Simulation summary

At the HSEsol level, a neutral O vacancy in Y3ZrO (Pm-3m) (40-atom cell) shows an electronic DOS in a window of about ±0.4 eV centered on the Fermi energy of 1.015 states/eV per atom.